Simulation summary

Within ωB97M-V/SMD//B3LYP-D4 with no outer waters, the uncharged aqueous species [WF$_4$(H$_2$O)$_2$] (spin-1 octahedral complex) is found to have a WBI(W–F) of 0.62 and a W–OH2 Wiberg bond index of 0.38. Ir migration by the vacancy mechanism in NbAl3 [I4/mmm] (on Al's site, paired with a vacancy of Al) was studied in RPBE on r2SCAN geometries (remark: not checked against measurements), where its impurity–vacancy binding energy (positive if attractive) equals -0.21 eV.